{"compound": "InGa2B2Sb5(11-20) surface", "space_group": "R3m", "system": "thickness t = 4.1 Å", "method": "HSE", "IP [eV]": 5.42}
{"compound": "LaPdP(11-20) surface", "space_group": "P63/mmc", "system": "thickness t = 8.5 Å", "method": "HSE", "IP [eV]": 3.34}
{"compound": "Ga3Al2P4Sb", "space_group": "R3m", "system": "(11-20) surface, 5.9 Å film", "method": "GGA-PBEsol", "IP [eV]": 5.15}
{"compound": "Cd5ZnSe6(10-10) surface", "space_group": "P31m", "system": "thickness t = 19.1 Å", "method": "HSE", "IP [eV]": 6.24}
{"compound": "BaSr3S4", "space_group": "P4/mmm", "system": "(110) surface, 15.2 Å film", "method": "HSE", "IP [eV]": 4.94}
{"compound": "BaAuSbTe3(010) surface", "space_group": "P21/m", "system": "thickness t = 4.4 Å", "method": "HSE", "IP [eV]": 4.94}
{"compound": "Sn2S3 (tin sesquisulfide)", "system": "2D sheet", "method": "TPSS", "IP [eV]": 5.69}
{"compound": "Al2AsBi", "space_group": "I-42d", "system": "(110) surface, 6.4 Å film", "method": "r²SCAN", "IP [eV]": 4.95}